DFT results

Li$_{17}$MnN$_6$ (space group Pmmm, No. 47) by DFT (r2SCAN) => area-weighted mean surface energy from the Wulff construction 0.67 J m⁻², Wulff area fraction of the main facet family 48 %, flatness of the Wulff polyhedron 1.01, Wulff shape elongation 2.07, Wulff shape sphericity Ψ 0.86, formation energy E$_f$ of 5 nm NPs -0.378 eV/atom
Ca$_2$CsLiO$_{10}$Tc$_2$ (space group P4/nmm, No. 129) by DFT (r2SCAN) => area-weighted mean surface energy from the Wulff construction 0.18 J m⁻², Wulff area fraction of the main facet family 63 %, flatness of the Wulff polyhedron 4.47, Wulff shape elongation 1, formation energy E$_f$ of 5 nm NPs -2.109 eV/atom
RbNi6In4 (space group P-3m1) by r2SCAN+rVV10 => area-weighted mean surface energy from the Wulff construction 0.35 J m⁻², Wulff area fraction of the main facet family 77 %, flatness of the Wulff polyhedron 6.4, Wulff shape elongation 1, Wulff shape sphericity Ψ 0.54, formation energy E$_f$ of 5 nm NPs -0.030 eV/atom
Be$_{22}$Cu$_{20}$Ni$_4$PbSn (space group P4mm, No. 99) by DFT (r2SCAN) => area-weighted mean surface energy from the Wulff construction 0.74 J m⁻², Wulff area fraction of the main facet family 73 %, flatness of the Wulff polyhedron 5.47, Wulff shape elongation 1, formation energy E$_f$ of 5 nm NPs -0.034 eV/atom
CsIn$_2$SbTe$_2$ (space group P$\bar{4}$m2, No. 115) by r2SCAN+rVV10 => area-weighted mean surface energy from the Wulff construction 0.41 J m⁻², Wulff area fraction of the main facet family 34 %, flatness of the Wulff polyhedron 1.32, Wulff shape elongation 1, Wulff shape sphericity Ψ 0.95, formation energy E$_f$ of 5 nm NPs -0.527 eV/atom
CuKO$_2$ (space group Pnma, No. 62) by r2SCAN+U => area-weighted mean surface energy from the Wulff construction 0.35 J m⁻², Wulff area fraction of the main facet family 46 %, flatness of the Wulff polyhedron 1.81, Wulff shape elongation 3.34, Wulff shape sphericity Ψ 0.69, formation energy E$_f$ of 5 nm NPs -1.058 eV/atom
brookite TiO2 (space group Pbca) by DFT (r2SCAN) => area-weighted mean surface energy from the Wulff construction 0.98 J m⁻², Wulff area fraction of the main facet family 36 %, flatness of the Wulff polyhedron 1.01, Wulff shape elongation 1.2, Wulff shape sphericity Ψ 0.94, formation energy E$_f$ of 5 nm NPs -3.238 eV/atom; vs experiment: mean surface energy = 1 J/m² (brookite, calorimetry)
Ba$_3$O$_9$W$_2$ (space group R$\bar{3}$c, No. 167) by DFT (r2SCAN) => area-weighted mean surface energy from the Wulff construction 0.49 J m⁻², Wulff area fraction of the main facet family 73 %, flatness of the Wulff polyhedron 1.45, Wulff shape elongation 1, Wulff shape sphericity Ψ 0.87, formation energy E$_f$ of 5 nm NPs -2.855 eV/atom
Ca2Sn2SeS3 (space group I4/mmm), face: (0 0 1) by r2SCAN+rVV10 => area-weighted mean surface energy from the Wulff construction 0.47 J m⁻², Wulff area fraction of the main facet family 43 %, flatness of the Wulff polyhedron 1, Wulff shape elongation 1.12, Wulff shape sphericity Ψ 0.87, formation energy E$_f$ of 5 nm NPs -1.334 eV/atom
N$_{21}$Y$_{17}$Zr$_2$ (space group P4/mmm, No. 123) by DFT (r2SCAN) => area-weighted mean surface energy from the Wulff construction 0.59 J m⁻², Wulff area fraction of the main facet family 63 %, flatness of the Wulff polyhedron 3.5, Wulff shape sphericity Ψ 0.67, formation energy E$_f$ of 5 nm NPs -1.736 eV/atom
Fe$_5$Sb$_2$Te$_2$ (space group P4$_2$/m, No. 84) by DFT (r2SCAN) => area-weighted mean surface energy from the Wulff construction 0.38 J m⁻², Wulff area fraction of the main facet family 79 %, flatness of the Wulff polyhedron 1, Wulff shape elongation 2.46, Wulff shape sphericity Ψ 0.78, formation energy E$_f$ of 5 nm NPs 0.086 eV/atom
C$_5$Ti$_6$ (space group P3$_1$12, No. 151) by DFT (r2SCAN) => area-weighted mean surface energy from the Wulff construction 2.01 J m⁻², Wulff area fraction of the main facet family 99 %, flatness of the Wulff polyhedron 1, Wulff shape elongation 1, Wulff shape sphericity Ψ 0.81, formation energy E$_f$ of 5 nm NPs -0.778 eV/atom
Ca$_4$Ge$_6$Ir$_7$ (space group Im$\bar{3}$m, No. 229), face: (1 0 0) by DFT (r2SCAN) => area-weighted mean surface energy from the Wulff construction 1.52 J m⁻², flatness of the Wulff polyhedron 1, Wulff shape elongation 1, Wulff shape sphericity Ψ 0.98, formation energy E$_f$ of 5 nm NPs -0.463 eV/atom, proportion of the equilibrium crystal habit covered by {100} faces 7 %
Cr$_{15}$KS$_{24}$ (space group P2/m, No. 10) by DFT (r2SCAN) => area-weighted mean surface energy from the Wulff construction 0.21 J m⁻², Wulff area fraction of the main facet family 75 %, flatness of the Wulff polyhedron 5.1, Wulff shape elongation 1.5, formation energy E$_f$ of 5 nm NPs -0.949 eV/atom
TlCu2SiSe4 (space group I-42m) by r2SCAN+rVV10 => area-weighted mean surface energy from the Wulff construction 0.31 J m⁻², flatness of the Wulff polyhedron 1, Wulff shape elongation 1.01, Wulff shape sphericity Ψ 0.89, formation energy E$_f$ of 5 nm NPs -0.277 eV/atom
Co$_9$Fe$_3$Nb$_2$P$_7$ (space group P$\bar{6}$, No. 174) by DFT (r2SCAN) => area-weighted mean surface energy from the Wulff construction 2.07 J m⁻², flatness of the Wulff polyhedron 1, Wulff shape elongation 1, Wulff shape sphericity Ψ 0.95, formation energy E$_f$ of 5 nm NPs -0.421 eV/atom
BaCu$_2$O$_4$ (space group P4/mbm, No. 127) by r2SCAN+U => area-weighted mean surface energy from the Wulff construction 0.51 J m⁻², Wulff area fraction of the main facet family 78 %, flatness of the Wulff polyhedron 1, Wulff shape elongation 2.71, Wulff shape sphericity Ψ 0.77, formation energy E$_f$ of 5 nm NPs -1.278 eV/atom
Na$_7$C$_{18}$(BH$_4$)$_3$ (space group P3m1, No. 156) by r2SCAN+rVV10 => area-weighted mean surface energy from the Wulff construction 0.55 J m⁻², Wulff area fraction of the main facet family 75 %, flatness of the Wulff polyhedron 6.23, Wulff shape elongation 1, Wulff shape sphericity Ψ 0.56, formation energy E$_f$ of 5 nm NPs -0.093 eV/atom
Ta3Sn (space group Pm-3n) by DFT (r2SCAN) => area-weighted mean surface energy from the Wulff construction 2.05 J m⁻², flatness of the Wulff polyhedron 1, Wulff shape elongation 1, Wulff shape sphericity Ψ 0.96, formation energy E$_f$ of 5 nm NPs 0.213 eV/atom
AlMg$_7$O$_7$ (space group P4/mmm, No. 123) by DFT (r2SCAN) => area-weighted mean surface energy from the Wulff construction 0.75 J m⁻², Wulff area fraction of the main facet family 53 %, flatness of the Wulff polyhedron 2.4, Wulff shape elongation 1, Wulff shape sphericity Ψ 0.76, formation energy E$_f$ of 5 nm NPs -2.590 eV/atom
ScInSnS3 (space group P21/m) by r2SCAN+rVV10 => area-weighted mean surface energy from the Wulff construction 0.32 J m⁻², Wulff area fraction of the main facet family 30 %, flatness of the Wulff polyhedron 1.38, Wulff shape elongation 2.08, Wulff shape sphericity Ψ 0.83, formation energy E$_f$ of 5 nm NPs -1.116 eV/atom
Hf$_3$InS$_6$ (space group C2/m, No. 12) by r2SCAN+rVV10 => area-weighted mean surface energy from the Wulff construction 0.36 J m⁻², Wulff area fraction of the main facet family 62 %, flatness of the Wulff polyhedron 3.52, Wulff shape elongation 1, Wulff shape sphericity Ψ 0.71, formation energy E$_f$ of 5 nm NPs -1.490 eV/atom
Be$_8$BiPbSi$_8$Zr$_9$ (space group P3m1, No. 156) by DFT (r2SCAN) => area-weighted mean surface energy from the Wulff construction 0.77 J m⁻², Wulff area fraction of the main facet family 75 %, flatness of the Wulff polyhedron 6.04, Wulff shape elongation 1
Rh$_3$Th (space group Pm$\bar{3}$m, No. 221) by DFT (r2SCAN) => area-weighted mean surface energy from the Wulff construction 1.88 J m⁻², flatness of the Wulff polyhedron 1, Wulff shape elongation 1, Wulff shape sphericity Ψ 0.97, formation energy E$_f$ of 5 nm NPs -0.483 eV/atom